When orthorhombic WTi2VO8 (space group Cmm2) is calculated with r2SCAN+rVV10, the magnetic moment is 0.25 μB/atom.
When orthorhombic EuPdAl4 (space group Pmma) is calculated with PBE+U, the magnetic moment is 0.00 μB/atom.